{"compound": "V2Ru", "space_group": "I4/mmm", "method": "DFT-LDA", "ΔH_f [eV atom⁻¹]": -0.31}
{"compound": "cubic Cr1 Hf8 Ir4 V3", "space_group": "Pm-3m", "method": "GGA-PBEsol", "ΔH_f [eV atom⁻¹]": -0.49}
{"compound": "monoclinic Li3 O4 U1", "space_group": "P2/c", "method": "r2SCAN meta-GGA", "remark": "doubtful: it includes the strain energy of another functional's geometry", "ΔH_f [eV atom⁻¹]": -2.84}
{"compound": "ZrW4Se10", "space_group": "P-3m1", "method": "rVV10", "ΔH_f [eV atom⁻¹]": -0.39}
{"compound": "monoclinic Be2 P3 Sb1 Sn2", "space_group": "C2", "method": "GGA-PBEsol", "ΔH_f [eV atom⁻¹]": -0.14}
{"compound": "cubic Co2 Cu1 Ta1", "space_group": "Fm-3m", "method": "r2SCAN meta-GGA", "ΔH_f [eV atom⁻¹]": -0.02}
{"compound": "trigonal Al2 B2 N1 P3", "space_group": "P3m1", "method": "r2SCAN+SOC", "ΔH_f [eV atom⁻¹]": -0.56}
{"compound": "tetragonal Cu1 Mo1 Ru1", "space_group": "I4mm", "method": "GGA-PBEsol", "ΔH_f [eV atom⁻¹]": 0.16}
{"compound": "monoclinic Ag2 Au6 Mn1", "space_group": "C2/m", "method": "DFT-LDA", "remark": "doubtful: it includes the strain energy of another functional's geometry", "ΔH_f [eV atom⁻¹]": 0.03}
{"compound": "orthorhombic As1 N3 Zn2", "space_group": "Cmc2₁", "method": "GGA-PBEsol", "ΔH_f [eV atom⁻¹]": -0.04}
{"compound": "PbAg2IrF8", "space_group": "P2/m", "method": "GGA-PBEsol", "ΔH_f [eV atom⁻¹]": -1.49}
{"compound": "trigonal Mo2 Sb1 Te3", "space_group": "P-3m1", "method": "BEEF-vdW", "remark": "doubtful: it includes the strain energy of another functional's geometry", "ΔH_f [eV atom⁻¹]": 0.18}
{"compound": "Hf4CoSe8", "space_group": "C2/m", "method": "r2SCAN meta-GGA", "ΔH_f [eV atom⁻¹]": -1.37}
{"compound": "orthorhombic O4 Ti1 V1", "space_group": "Pmmm", "method": "MS0", "remark": "doubtful: it includes the strain energy of another functional's geometry", "ΔH_f [eV atom⁻¹]": -2.96}
{"compound": "orthorhombic Cu2 Ir1 Mo2 Pt3", "space_group": "Pmm2", "method": "vdW-DF-C09", "remark": "doubtful: it includes the strain energy of another functional's geometry", "ΔH_f [eV atom⁻¹]": -0.13}
{"compound": "orthorhombic C1 V3", "space_group": "Pnma", "method": "r2SCAN+rVV10", "ΔH_f [eV atom⁻¹]": -0.41}
{"compound": "tetragonal Pd2 Si2 U1", "space_group": "I4/mmm", "method": "GGA-PBEsol", "ΔH_f [eV atom⁻¹]": -0.63}
{"compound": "Zr4NbGa3", "space_group": "I4/mmm", "method": "r2SCAN meta-GGA", "ΔH_f [eV atom⁻¹]": -0.47}
{"compound": "rhombohedral Pt2 Sn3", "space_group": "R-3c", "method": "r2SCAN meta-GGA", "ΔH_f [eV atom⁻¹]": -0.46}
{"compound": "monoclinic Co4 Fe1 Zn1", "space_group": "C2/m", "method": "GGA-PBEsol", "ΔH_f [eV atom⁻¹]": 0.01}
{"compound": "hexagonal Mg1 Pd1 Y1", "space_group": "P6₃/mmc", "method": "DFT-LDA", "remark": "doubtful: it includes the strain energy of another functional's geometry", "ΔH_f [eV atom⁻¹]": -0.59}
{"compound": "tetragonal Ba1 Ir1 Sn1", "space_group": "P4/nmm", "method": "PET-MAD-S 1.6 (machine-learned potential)", "ΔH_f [eV atom⁻¹]": -0.52}
{"compound": "tetragonal Mg1 O5 Sr4", "space_group": "I4/mmm", "method": "OFR2", "remark": "doubtful: it includes the strain energy of another functional's geometry", "ΔH_f [eV atom⁻¹]": -2.67}
{"compound": "monoclinic Be1 Mg2 Se1 Te2", "space_group": "Cm", "method": "PET-MAD-S 1.6 (machine-learned potential)", "ΔH_f [eV atom⁻¹]": -0.91}
{"compound": "MnWCr4", "space_group": "Pmma", "method": "PET-OMat-S (machine-learned potential)", "ΔH_f [eV atom⁻¹]": 0.12}
{"compound": "Ti6GaN", "space_group": "R-3", "method": "MACE-MPA-0 (machine-learned potential)", "ΔH_f [eV atom⁻¹]": -0.61}
{"compound": "tetragonal Ag3 Sb1 Sn2", "space_group": "P4/mmm", "method": "GGA-PBEsol", "ΔH_f [eV atom⁻¹]": 0.08}
{"compound": "tetragonal Bi1 Mg1 Zr1", "space_group": "P4/nmm", "method": "LAK", "ΔH_f [eV atom⁻¹]": -0.30}
{"compound": "monoclinic Ge5 Si7", "space_group": "Cm", "method": "r2SCAN+rVV10", "remark": "doubtful: it includes the strain energy of another functional's geometry", "ΔH_f [eV atom⁻¹]": 0.40}
{"compound": "rhombohedral Ca4 Ni1 Se5", "space_group": "R-3m", "method": "MACE-MPA-0 (machine-learned potential)", "ΔH_f [eV atom⁻¹]": -1.55}
{"compound": "monoclinic Ag1 As1 P2 Si2", "space_group": "Cc", "method": "PET-OMat-S (machine-learned potential)", "ΔH_f [eV atom⁻¹]": -0.08}
{"compound": "Mn3C", "space_group": "Pnma", "method": "SCAN", "remark": "doubtful: it includes the strain energy of another functional's geometry", "ΔH_f [eV atom⁻¹]": 0.17, "experiment": "formation enthalpy = -3.6 kcal/mol, or -0.039 eV/atom (298 K)"}